Computed values

r2SCAN predicts that DyNiGe3 (Cmmm) (remark: 4f moments left out) has a magnetic moment per atom of 0.00 μB per atom.

r2SCAN predicts that Sr2CoScAsO3 (P4/nmm) (remark: the magnetic order is undecided) has a magnetic moment per atom of 0.07 μB per atom.

HSE06 predicts that MgNiPtO4 (Imma) has a magnetic moment per atom of 0.00 μB per atom.

r2SCAN predicts that RbKSiF6 (P4/nmm) has a magnetic moment per atom of 0.00 μB per atom.

PBE predicts that Gd2ScAs2 (P4/mbm) has a magnetic moment per atom of 0.00 μB per atom.

r2SCAN gives KAg3O2 (R-3m) a magnetic moment per atom of 0.00 μB per atom.

r2SCAN gives HfRuAl (Pnma) a magnetic moment per atom of 0.00 μB per atom.

r2SCAN gives MgNiGa2 (Cmcm) a magnetic moment per atom of 0.00 μB per atom.

r2SCAN gives Tc2RuPd (P63/mmc) a magnetic moment per atom of 0.00 μB per atom.

HSE06+D3 gives ordered Mg2.5Zn0.5Bi2 (P3m1) a magnetic moment per atom of 0.00 μB per atom.

r²SCAN+rVV10 gives BiCd2I7 (R-3) a magnetic moment per atom of 0.00 μB per atom.

PBE gives TiO2 (Pnma) a magnetic moment per atom of 0.00 μB per atom.

HSE06 gives LiClO4 (lithium perchlorate) (P-43m) a magnetic moment per atom of 0.00 μB per atom.

HSEsol predicts that Rb2AgPtBr6 (I4/mmm) has a magnetic moment per atom of 0.06 μB per atom.

HSE06 gives RbAuSe2 (C2/m) a magnetic moment per atom of 0.00 μB per atom.

r²SCAN+rVV10 gives RbRhOF4 (C2/m) a magnetic moment per atom of 0.00 μB per atom.

PBE gives Sc5Nb5Si8 (P-1) a magnetic moment per atom of 0.00 μB per atom.

r2SCAN gives LaNi2Sb2 (I4/mmm) a magnetic moment per atom of 0.00 μB per atom.

r²SCAN+rVV10 predicts that Ba3Zr2S7 (I4/mmm) has a magnetic moment per atom of 0.00 μB per atom.

r2SCAN gives Na2PtBi (P63/mmc) a magnetic moment per atom of 0.00 μB per atom.

HSE06 gives B2O3 (boric oxide) (P41212) a magnetic moment per atom of 0.00 μB per atom.

HSE06 gives SrAl2O(BO3)2 (R32) a magnetic moment per atom of 0.00 μB per atom.

r²SCAN+rVV10 predicts that NbCo2Zn (Fm-3m) has a magnetic moment per atom of 0.00 μB per atom.

r2SCAN predicts that BaTiO3 (barium titanium oxide) (R-3m) has a magnetic moment per atom of 0.00 μB per atom.